Crystal & Space group & System & Method & Maximum atom-resolved spin moment [Bohr magnetons] \\
\hline
lacunar spinel Mo₄AlS₈ & F4̄3m, No. 216 & +1.5% biaxial strain in the (001) plane & r2SCAN meta-GGA & 0.171 \\
NaLi₂FeO₃ & P4₂/mnm, No. 136 & - & r2SCAN meta-GGA & 2.760 \\